single O vacancy in the near-interface region of an amorphous Al2O3/(-201)-oriented β-Ga2O3 structure, 6.0 Å into the β-Ga2O3 from interface 1, total charge 0, reaction: the O vacancy + H2 → 2 H on its cations | HSE06 (remark: one path at one site in one model; the H2 is bound to the site; not checked against measurements) | reverse barrier 1.84 eV
Mo(110) with 0.9 Cl/nm² on the terrace, etch step *MoOCl2 + *Cl → MoOCl3(g) (the Mo is an adatom, and takes Cl from the terrace), surface unit cell of 1.12 nm² | r2SCAN+rVV10 (remark: the open-shell product is less sure) | zero-point correction to the reaction energy (to the separated products) -0.01 eV
protolytic equilibrium [In(C6H5O7)(H2O)3] ⇌ [In(C6H5O7)(OH)(H2O)2]⁻ + H⁺ in aqueous medium, ligand, in any protonation state: citrate | PBE0-D3(BJ)/SMD//B3LYP-D4 with no outer waters and a literature proton hydration energy (remark: the same calculation in ωB97M-V/SMD missed its lab check; the method's mean absolute error on like measurements is 4.1 log units) | pKa at 25 °C 5.7
clean RuAl(110), C atom (in C8H10O2Ru; bonded to 3 C and Ru; one of 2 alike) of reacted tricarbonyl(2,3-dimethylbutadiene)ruthenium (split into C8H10O2Ru (on Al and Ru) and CO (on Ru)), surface coverage 1.00 nm⁻² | r2SCAN on r2SCAN+rVV10 geometries (remark: other products may be lower; a charge-transfer final state, so the main line may lie higher) | Bader charge of C (with the core hole, counting its charge) -1.22 e | adsorbate's gain of Bader electrons with the core hole (which overstates the charge transfer) 0.88
aqueous cleavage of the Sn-O bond of Sn(OH)3-OSn(OH)2CH3 (a cluster model of a tin-oxo resist) by H2O2 (keeping its O-O bond), extra explicit waters: 3, etchant: 1 M, path: new group binds to the metal first | r2SCAN-D4/SMD//B3LYP-D4 (remark: this method missed its lab check; the change with temperature is unreliable; rough, as its top isn't a saddle; the metal has fewer neighbors than in many solids, so may react far more easily than its film; the metal may hold too few waters; ωB97M-V's barriers on metals are below measured ones; forms with a further bridge, which can be much lower, were left out) | log10 of the Eyring rate per bond in s⁻¹ (80 °C, 1 mol/L of etchant) 6.5
N ingress at the Si-terminated (10-12) face of TaSi2, 1.0 × 10¹⁴ N atoms/cm², migration from the most favorable site no deeper than 2.15 Å to the most favorable one 2.15–4.3 Å deep | rev-vdW-DF2 (remark: not checked against measurements; rough, as the saddle is mainly a motion of other atoms; the saddle leads to a state with a displaced host atom) | zero-point correction to the barrier -0.04 eV | rate prefactor (300 °C) 9e+12 s⁻¹
ZnInGaO4 (indium gallium zinc oxide) [R3m], platinum-for-indium substitution, ordered model, q = +1, n_def = 1×10²⁰ cm⁻³, T = 300 K, BTE-RTA without phonon-carrier scattering | PBEsol (partly with r2SCAN force constants) + T-matrix and Boltzmann transport (remark: the same calculation in r2SCAN missed its lab check on dopants that give free carriers; the defect's scattering is probably a little low; the real, disordered material conducts heat much less well) | phonon frequency (below which 50% of the heat is carried) 1.6 THz | phonon mean free path (below which 50% of the heat is carried) 220 nm
Zr(NMe2)4 adsorbed on bare InP(110), molecular adsorption, coverage 0.68 nm⁻² | r2SCAN+rVV10 | shortest bond from adsorbate Zr to surface P 2.87 Å | shortest bond from adsorbate N to surface In 2.29 Å | largest change in Zr-N bond length on adsorption 0.164 Å | largest change in C-N bond length on adsorption 0.024 Å
gaseous TaO(NH2)2, name: diamidooxotantalum | ωB97X-D3(BJ) | Hirshfeld charge on the Ta atom 0.66 e | Hirshfeld charge on the O atom -0.43 e | Hirshfeld charge on each amido ligand -0.11 e | Hirshfeld spin population on the Ta atom 0.98 | Hirshfeld spin population on the O atom 0.00 | Hirshfeld spin population on each amido ligand 0.01
C (carbon) [Fd-3m], substitutional niobium atom, charge state -1, 2 unpaired electrons, free-carrier scattering neglected | PBEsol (partly with r2SCAN force constants) + T-matrix and Boltzmann transport (remark: the same calculation in r2SCAN missed its lab check on dopants that give free carriers; leaves out scattering by the defect's spin or reorientation; rough, as it's largely extrapolated to long waves; from a small supercell, whose images affect the defect strongly) | lattice thermal conductivity at 300 K (1e21 defects/cm³) 109 W/(m K)
Si2(a) → 2 Si(a) over Ru(10-15) | harmonic transition-state theory on RPBE//rev-vdW-DF2 (remark: an adsorbate's atoms are at most weakly bonded to each other) | log10 of the forward rate constant in s⁻¹ (200 °C) 5.0 | log10 of the forward rate constant in s⁻¹ (300 °C) 6.3 | log10 of the forward rate constant in s⁻¹ (400 °C) 7.3
Sc-substituted InGaZnO4 (R3m, 25% of the Zn sublattice, 3.1×10²¹ cm⁻³), Ga and Zn on separate crystal planes, periodically arranged neutral dopants, cell fixed to the undoped r2SCAN one, spin-orbit interaction omitted | TASK on r2SCAN geometries (remark: the same calculation in HSE06 missed its lab check) | rise of the absorption edge (undoped host with as many electrons in rigid bands) 1.906 eV | optical effective mass (undoped host with as many electrons in rigid bands) 0.655 m_e | unscreened plasma energy (undoped host with as many electrons in rigid bands) 2.54 eV
Al(CH3)2 on the Al/Ni-terminated (110) facet of NiAl after preadsorption of 2.4 Cp rings per nm², 1.64 nm² surface supercell | rev-vdW-DF2 (remark: this method missed its lab check on clean surfaces; the search may have missed a lower arrangement of the layer) | formation energy (against Al(s), CH4(g) and H2(g)) 0.25 eV
monoclinic hafnium oxide [P21/c], oxygen interstitial next to an oxygen interstitial, charge +2, C1 symmetry, atom: the defect's O with the shorter distance to its nearest O, with 2 O and 2 Hf as neighbours | r²SCAN | single-atom (Einstein) wavenumber (stiffest axis, with all other atoms held) 624 cm-1 | single-atom (Einstein) wavenumber (middle axis, with all other atoms held) 505 cm-1 | single-atom (Einstein) wavenumber (softest axis, with all other atoms held) 361 cm-1
tetragonal (P42/nmc) HfO2 with Mg on 9.38% of the cation sites and compensating vacancies on 4.69% of the O sites, stress-free, one quasi-random Hf29Mg3O61 cell | PBEsol (remark: not checked against measurements; the tetragonal cell is distorted, and is tetragonal only on average; nearer to cubic than to tetragonal) | mean optical permittivity 4.95
hydrogen interstitial close to the amorphous ZrO2/amorphous Al2O3 interface, on the a-Al2O3 side, 2.2 Å from interface 1, bonds: 1 O at charge +1, 1 Al at charge -1 | TASK (remark: one site in one model; the H stays a proton, with its electrons on the stack's own atoms; the same calculation in HSE06 missed its lab check) | effective correlation energy U (charge 0) -0.93 eV